Q: What does transition-state theory on HSE06-D3(BJ)//r²SCAN+rVV10 give for the reaction HfCl4 → HfCl3* + Cl* at a full inhibitor layer of dichlorodimethylsilane (bound by SiMe2Cl2 + H* → SiC2H6Cl* + HCl; 3.3 per nm²) on a-HfO<sub>2</sub> with a surface OH coverage of 6.7 per nm² (cell footprint 1.19 nm², gas pressure set to 10 Pa) (remark: not checked against measurements; an unconfirmed saddle; one patch of a glass that a learned potential made; with estimated vibrations)?
A: The log10 of the forward rate constant from the adsorbed state (s⁻¹) at 250 °C is -5.1.

Q: What does transition-state theory on HSE06-D3(BJ)//r²SCAN+rVV10 give for the reaction Mo(CO)5* + H2 → Mo(CO)4(H2)* + CO on methylated amorphous SiO2 (a model of SiOCH), with 2.8 Si-CH3 and 1.4 OH per nm², carrying the product of Mo(CO)6 → Mo(CO)5* + CO (cell footprint 1.45 nm², gas pressure set to 10 Pa) (remark: not checked against measurements; one patch of a glass that a learned potential made; the ligand could probably leave far faster unaided; the slab may have a lower form)?
A: The log10 of the forward rate constant from the adsorbed state (s⁻¹) at 250 °C is 1.3.